Computed values

When monoclinic LaScTiBiO6 (space group #6) is calculated with DFT-PBEsol (remark: doubtful: the cell and its end members may not have kept one structure), the ΔE_mix vs. Pmm2 LaSc2BiO6 and Pmm2 LaTi2BiO6 is -8.146 meV/atom.